Computed values

Calculations on YMgCu4 (space group P6_3mc, #186) with the RPA on formation and cohesion (on r2SCAN's orbitals) yield a cohesive energy E_coh from ACFDT-RPA of 3.35 eV per atom and a RPA-calculated E_form of -0.24 eV per atom.
With r²SCAN, we obtain for LiTiO2 (space group Imma, #74) a ΔH_f of -2.86 eV per atom.